{"compound": "body-centered cubic sodium", "method": "DFT-PBEsol", "c44 [GPa]": 6.27, "ν (Hill average)": 0.342, "lab value": "C44 4.2 GPa (300 K), Poisson's ratio 0.315 (bcc, 90 K)"}
{"compound": "CdO3Zn2", "space_group": "I-4m2, no. 119", "method": "DFT-PBEsol", "c44 [GPa]": 40.47, "ν (Hill average)": 0.398, "speed of sound (longitudinal, polycrystalline) [km s⁻¹]": 5.250, "transverse elastic wave velocity in the polycrystal [km s⁻¹]": 2.161, "θD from elastic constants [K]": 308.2}